Computed values

Formula; System; Method; Remark; ⁷¹Ga quadrupolar coupling constant C_Q [MHz]; ηQ
amorphous gallium zinc oxide with an atomic Ga:Zn ratio of 1:5; Ga atom (bonded to 4 O at 1.83 to 1.86 Å) (the lower in coupling of 2 such), undefected host, quenched structure no. 4; r2SCAN; "such values missed their lab check; a learned potential made the glass"; -16.8; 0.68